First-principles data

Calculations on FeIr2Zn (R-3m) (moments at tetrahedral angles) with DFT (PBEsol) yield a mean nearest-neighbour distance of 2.589 Å. Calculations on krypton (Kr) (Fm-3m) with DFT-LDA yield a median optical transition energy of 12.19 eV.